| formula | symmetry | functional | ρ [g/cm3] | E_compound − E_competing phases [meV atom⁻¹] | cohesive energy per atom [eV atom⁻¹] | N(EF) [per eV per atom] | measured |
|---|---|---|---|---|---|---|---|
| Mn4FeGe | C2/m | r2SCAN meta-GGA | 7.19 | 30 | 3.66 | 0.55 | - |
| hexagonal IrRu5 | P-62m | r2SCAN+rVV10 | 14.31 | 0 | 6.88 | 0.71 | - |
| trigonal Bi2Pb2Te5 | P-3m1 | r2SCAN+rVV10 | 7.70 | 68 | 2.95 | 0.07 | Bi2Pb2Te5 (Pb2Bi2Se5 type, P-3m1): density = 8.1 g/cm³ (film, from lattice parameters, electron diffraction) |
| cubic AlNi2Sc | Fm-3m | r2SCAN meta-GGA | 5.80 | -5 | 4.85 | 0.54 | - |